Simulation summary

Within r2SCAN, Al4BAs3Sb2 in Cm is found to have a volume of 23.2 Å³/atom.
VMo2CrO6 in R3 (at 6 gigapascals) was studied in HSE06, where its calculated band gap equals 0.00 eV.
Zr2S3Se in C2/m was studied in rVV10, where its hole mass (harmonic mean over directions) equals 0.334 m_e, its shear modulus (Hill average) equals 15.52 GPa, its Young's modulus (Hill average) equals 40.63 GPa and its Poisson's ratio (Hill average) equals 0.309.
Zn4S3Te in R3m (-4.5% uniaxial deformation along [0001]) was studied in PBEsol, where its volume equals 20.8 Å³/atom.
LaCu2Ga3 in P6/mmm (-1.6% isotropic strain within the (10-10) plane) was studied in r2SCAN, where its density of states within about 0.2 eV of the Fermi level equals 0.290 states/eV per atom and its mean in-plane stress, positive in tension equals -2.884 GPa.
Ta2W4Ti in R-3m was studied in r2SCAN, where its density equals 16.53 g/cm³, its mean distance to the nearest neighbour equals 2.729 Å, its lattice constant a equals 4.556 Å, its lattice constant c equals 19.19 Å and its mean distance from the Ti site to its 8 nearest neighbours equals 2.775 Å.
Within PBEsol+DMFT, half-Heusler MgNiSb in F-43m is found to have a largest lasting moment of a d shell in the paramagnet of 0.057 μB, a largest instantaneous moment of a d shell of 0.903 μB and a mass enhancement of the quasiparticles of 1.189.
Within HSE06, Ag2CdGeS4 in I-4 (+1.5% biaxial strain in the (001) plane) is found to have a lowest optical phonon at the zone centre (negative if imaginary) of 33.48 cm⁻¹.